[r2SCAN+rVV10] C14H12CoF2O6 (P21/c): ratio of bulk to shear moduli (K/G) = 2.54, longitudinal elastic wave velocity (vl) = 3.92 km s⁻¹, transverse elastic wave velocity vt = 1.99 km s⁻¹, Debye sound velocity vD = 2.23 km s⁻¹, Debye characteristic temperature = 312 K, lower limit of lattice thermal conductivity = 0.97 W m⁻¹ K⁻¹
[DFT-r2SCAN] RbTa(PO4)2 (C2/m, monoclinic): ratio of bulk to shear moduli (K/G) = 2.06, longitudinal elastic wave velocity (vl) = 3.69 km s⁻¹, transverse elastic wave velocity vt = 2.00 km s⁻¹, Debye sound velocity vD = 2.24 km s⁻¹, Debye characteristic temperature = 265 K, lower limit of lattice thermal conductivity = 0.68 W m⁻¹ K⁻¹
[DFT-r2SCAN] IrAg2Zn8 (Immm, orthorhombic) (remark: metallic, and in good metals electrons carry most of the heat): ratio of bulk to shear moduli (K/G) = 3.45, longitudinal elastic wave velocity (vl) = 4.03 km s⁻¹, transverse elastic wave velocity vt = 1.84 km s⁻¹, Debye sound velocity vD = 2.08 km s⁻¹, Debye characteristic temperature = 251 K, lower limit of lattice thermal conductivity = 0.71 W m⁻¹ K⁻¹
[DFT-r2SCAN] TaPdPt (Ama2, orthorhombic) (remark: metallic, and in good metals electrons carry most of the heat): ratio of bulk to shear moduli (K/G) = 3.20, longitudinal elastic wave velocity (vl) = 4.52 km s⁻¹, transverse elastic wave velocity vt = 2.12 km s⁻¹, Debye sound velocity vD = 2.39 km s⁻¹, Debye characteristic temperature = 283 K, lower limit of lattice thermal conductivity = 0.77 W m⁻¹ K⁻¹
[DFT-r2SCAN] Cu4InGe (F-43m) (remark: metallic, and in good metals electrons carry most of the heat): ratio of bulk to shear moduli (K/G) = 3.02, longitudinal elastic wave velocity (vl) = 4.45 km s⁻¹, transverse elastic wave velocity vt = 2.13 km s⁻¹, Debye sound velocity vD = 2.40 km s⁻¹, Debye characteristic temperature = 295 K, lower limit of lattice thermal conductivity = 0.83 W m⁻¹ K⁻¹
[r2SCAN+rVV10] C18H38Cl4CrO4Zn2 (P-1, triclinic): ratio of bulk to shear moduli (K/G) = 1.78, longitudinal elastic wave velocity (vl) = 3.55 km s⁻¹, transverse elastic wave velocity vt = 2.02 km s⁻¹, Debye sound velocity vD = 2.24 km s⁻¹, Debye characteristic temperature = 318 K, lower limit of lattice thermal conductivity = 0.96 W m⁻¹ K⁻¹
[DFT-r2SCAN] AgMg5S6 (C2/m, monoclinic) (remark: metallic, and in good metals electrons carry most of the heat): ratio of bulk to shear moduli (K/G) = 1.82, longitudinal elastic wave velocity (vl) = 6.42 km s⁻¹, transverse elastic wave velocity vt = 3.62 km s⁻¹, Debye sound velocity vD = 4.03 km s⁻¹, Debye characteristic temperature = 458 K, lower limit of lattice thermal conductivity = 1.1 W m⁻¹ K⁻¹
[DFT-r2SCAN] Mg(NO3)2 (Pa-3, cubic): ratio of bulk to shear moduli (K/G) = 3.22, longitudinal elastic wave velocity (vl) = 5.12 km s⁻¹, transverse elastic wave velocity vt = 2.40 km s⁻¹, Debye sound velocity vD = 2.70 km s⁻¹, Debye characteristic temperature = 352 K, lower limit of lattice thermal conductivity = 1.1 W m⁻¹ K⁻¹
[DFT-r2SCAN] ordered Zr0.75Ti0.25Ru (Pmmm, orthorhombic) (remark: metallic, and in good metals electrons carry most of the heat): ratio of bulk to shear moduli (K/G) = 2.13, longitudinal elastic wave velocity (vl) = 5.96 km s⁻¹, transverse elastic wave velocity vt = 3.20 km s⁻¹, Debye sound velocity vD = 3.57 km s⁻¹, Debye characteristic temperature = 417 K, lower limit of lattice thermal conductivity = 1.1 W m⁻¹ K⁻¹
[DFT-r2SCAN] Ti5BSb3 (P6_3/mcm, hexagonal) (remark: metallic, and in good metals electrons carry most of the heat): ratio of bulk to shear moduli (K/G) = 1.49, longitudinal elastic wave velocity (vl) = 5.94 km s⁻¹, transverse elastic wave velocity vt = 3.53 km s⁻¹, Debye sound velocity vD = 3.91 km s⁻¹, Debye characteristic temperature = 455 K, lower limit of lattice thermal conductivity = 1.1 W m⁻¹ K⁻¹
[DFT-r2SCAN] La2Cu3AuAl4 (P-4m2, tetragonal) (remark: metallic, and in good metals electrons carry most of the heat): ratio of bulk to shear moduli (K/G) = 2.27, longitudinal elastic wave velocity (vl) = 4.66 km s⁻¹, transverse elastic wave velocity vt = 2.45 km s⁻¹, Debye sound velocity vD = 2.74 km s⁻¹, Debye characteristic temperature = 305 K, lower limit of lattice thermal conductivity = 0.74 W m⁻¹ K⁻¹
[DFT-r2SCAN] Ti5SiSb2 (I4/mcm, tetragonal) (remark: metallic, and in good metals electrons carry most of the heat): ratio of bulk to shear moduli (K/G) = 1.80, longitudinal elastic wave velocity (vl) = 6.09 km s⁻¹, transverse elastic wave velocity vt = 3.44 km s⁻¹, Debye sound velocity vD = 3.83 km s⁻¹, Debye characteristic temperature = 441 K, lower limit of lattice thermal conductivity = 1.1 W m⁻¹ K⁻¹
[DFT-r2SCAN] K3NO4 (Pnma, orthorhombic): ratio of bulk to shear moduli (K/G) = 1.99, longitudinal elastic wave velocity (vl) = 5.13 km s⁻¹, transverse elastic wave velocity vt = 2.81 km s⁻¹, Debye sound velocity vD = 3.14 km s⁻¹, Debye characteristic temperature = 376 K, lower limit of lattice thermal conductivity = 0.97 W m⁻¹ K⁻¹
[DFT-r2SCAN] Fe2Pd3 (I4/mmm, tetragonal) (remark: metallic, and in good metals electrons carry most of the heat): ratio of bulk to shear moduli (K/G) = 2.70, longitudinal elastic wave velocity (vl) = 5.10 km s⁻¹, transverse elastic wave velocity vt = 2.54 km s⁻¹, Debye sound velocity vD = 2.85 km s⁻¹, Debye characteristic temperature = 352 K, lower limit of lattice thermal conductivity = 0.98 W m⁻¹ K⁻¹
[DFT-r2SCAN] CaMg6Ga6 (Immm) (remark: metallic, and in good metals electrons carry most of the heat): ratio of bulk to shear moduli (K/G) = 2.17, longitudinal elastic wave velocity (vl) = 4.65 km s⁻¹, transverse elastic wave velocity vt = 2.49 km s⁻¹, Debye sound velocity vD = 2.78 km s⁻¹, Debye characteristic temperature = 305 K, lower limit of lattice thermal conductivity = 0.73 W m⁻¹ K⁻¹
[DFT-r2SCAN] Zr2MoIr (Fm-3m, cubic) (remark: metallic, and in good metals electrons carry most of the heat): ratio of bulk to shear moduli (K/G) = 2.32, longitudinal elastic wave velocity (vl) = 5.19 km s⁻¹, transverse elastic wave velocity vt = 2.71 km s⁻¹, Debye sound velocity vD = 3.04 km s⁻¹, Debye characteristic temperature = 346 K, lower limit of lattice thermal conductivity = 0.86 W m⁻¹ K⁻¹